DFT (r2SCAN) run on BaInGaF6 [P3m1, no. 156] finished: energy above the hull (EAH) = 43 meV atom⁻¹, atomization energy per atom = 4.51 eV/atom, density = 5.39 g cm⁻³